First-principles data

Formula, Space group, System, Theory, Calculated smallest valence-to-conduction band gap at the same k-point [eV], Hole effective mass (harmonic mean over directions) [m_0], Total energy per atom referenced to zero strain [meV atom⁻¹], Applied uniaxial stress (σ > 0 for tension) [GPa]
AlSiO3, P-31m, "+2% uniaxial strain along [1-100], other dimensions held", HSE06, 6.861, 0.785, 4.942, 7.238